- amorphous ternary Ga-Sn-O oxide, Ga:Sn = 1:1 by atom count: r²SCAN (remark: a learned potential made the glass; not checked against measurements) fraction of Ga atoms with coordination number 4 40 %, fraction of Ga atoms with coordination number 5 52 %, fraction of Ga atoms with coordination number 6 7 %